First-principles data

Compound	Symmetry	Theory	Result
Cs₂MgS₄Si	Fddd, orthorhombic	r2SCAN+rVV10	mean electron mass 0.36 m_e
Rb4AgU3S8	R-3m	r2SCAN+rVV10	sizes of spin moments (with spin-orbit coupling, U) 2.02 μB; net spin moment (with spin-orbit coupling) 6.65 μB per formula unit
K2BiHCl6	P1	r2SCAN+rVV10 shifted to the HSE06 gap	onset of direct absorption at 1 per μm 4.87 eV; theoretical onset above band gap 0.02 eV; onset of direct absorption at 10 per μm 5.01 eV; direct absorption at 589 nm 0.00 per μm; efficiency of an ideal solar cell 0.5 μm thick by direct absorption 0.0 %
F₈Mg₂NiSr	Cmmm, orthorhombic	r2SCAN+U	bulk modulus 93 GPa
Cu₂NbO₈Sr₂Y	P4/mmm, tetragonal	r2SCAN	electrons per atom (filled shells, Y 4d) 1.2; band centre from the valence band top (filled shells, Y 4d) -3.67 eV; electrons per atom (filled shells, Cu 3d) 9.2; band centre from the valence band top (filled shells, Cu 3d) -2.45 eV; electrons per atom (filled shells, Nb 4d) 2.5; band centre from the valence band top (filled shells, Nb 4d) -5.17 eV
bismuth tetroxide (BiO₂)	R3m, rhombohedral	r2SCAN	states at the Fermi level 0.15 per eV per atom
Bi₆CaY₅	C2/m, monoclinic	r2SCAN+rVV10	electrons per atom (filled shells, Y 4d) 1.9; electrons per atom (filled shells, Bi 6s) 1.6; band centre from the Fermi level (filled shells, Bi 6s) -10.24 eV; electrons per atom (filled shells, Bi 6p) 4.0; band centre from the Fermi level (filled shells, Bi 6p) -1.67 eV
LaIr3Si2	P6/mmm	r2SCAN	mean interband ε2 from 800 to 2500 nm 17
PbBiO2I	Cmcm	r2SCAN	hole mass (along c) 0.55 m_e; hole mass (along b) 2.8 m_e; hole mass (along a) 3.5 m_e
Au₁₄InNi	Amm2, orthorhombic	r2SCAN	nearest neighbours (Au–Au) 2.84 Å; nearest neighbours (Ni–Au) 2.84 Å; nearest neighbours (Au–In) 2.86 Å
Al₆La₅Y	Immm, orthorhombic	r2SCAN	elastic constant (C11) 107 GPa; elastic constant (C12) 44.8 GPa; elastic constant (C13) 4.6 GPa; elastic constant (C22) 74.7 GPa; elastic constant (C23) 42.3 GPa; elastic constant (C33) 114 GPa
AgLa₂Te₄	P2₁/m, monoclinic	r2SCAN+rVV10	mean Bader charge (Ag) 0.01 e; mean Bader charge (La) 1.73 e; mean Bader charge (Te) -0.87 e